DFT results

1. amorphous SiO2 surface bearing 4.1 OH groups per nm², AlCl3 adsorbed, surface cell area 1.45 nm²: HSE06-D3(BJ)//r2SCAN+rVV10 (remark: not checked against measurements; one patch of a glass that a learned potential made; the reference surface relaxed to a lower form; the slab has a lower form) molecular adsorption energy (negative if bound) -1.91 eV